formula	space group	system	theory	remark	result
Al	I4/mmm	Sb substituting for Al, 1 in 36	HSE	-	substitution energy 0.99 eV
MgZn₇O₈	C2/m, No. 12	neutral interstitial oxygen (Oᵢ), 48-atom cell, from the pure elements	HSE	-	formation energy E_f 2.05 eV
MgAg3	P63/mmc	-	HSE	doubtful: it includes the strain energy of another functional's geometry	E_form -0.14 eV atom⁻¹
Cs₂PdSe₂	Pbam, No. 55	-	r²SCAN+D3(BJ)	-	V/N 32.0 A^3/atom
ZrPt₄S₅Se₅	Cm, No. 8	2D form, 1 layer	r²SCAN+D3(BJ)-ATM	doubtful	electron affinity (EA) 4.85 eV
CaCuAs	P6̄m2, No. 187	-	GGA-PBEsol	without LO-TO splitting	maximum zone-center phonon frequency (no LO-TO splitting) 244 1/cm
Ta₆Nb(100) surface	C2/m, No. 12	10.3 Å film	HSE	doubtful: it includes the strain energy of another functional's geometry	specific surface energy 2.72 J m-2
YPt₅As	P4/mmm, No. 123	substitutional tin on the arsenic site (Sn_As), 1 in 4	r²SCAN	-	unit-cell edge length a 4.091 angstrom; c-axis length 7.233 angstrom; average bond length at the dopant site (8 nearest neighbors) 2.630 angstrom; relative change in mean atomic volume 1.586 %